Computed values

formula & space group & case & theory & remark & specific surface energy [J/m²] \\
\hline
Al2Ge2O7 (001) & C2/c, No. 15 & 13.7-Å-thick slab & DFT-PBE & doubtful: it includes the strain energy of another functional's geometry & 1.19 \\